Computed values

According to r2SCAN meta-GGA, substitutional Cr on the Si site at the Si core of a Lomer dislocation in silicon carbide (SiC) in F-43m (Burgers vector 1/2⟨110⟩, line along ⟨110⟩, glide plane (001), core structure: 5/7 ring, one defect per 12.3 Å of line) (remark: the crystal between the cell's cores is strongly sheared) has a nearest-neighbour distance of Cr in the bulk, charge state 0 of 1.95 Å, a Löwdin atomic charge on Cr in the bulk (q = 0) of 1.10 e, a Hirshfeld-projected atomic moment of chromium in the bulk for defect charge 0 of 1.93 μ_B and a relaxation volume Ω_rel in the bulk for charge state 0 of 2.9 Å^3.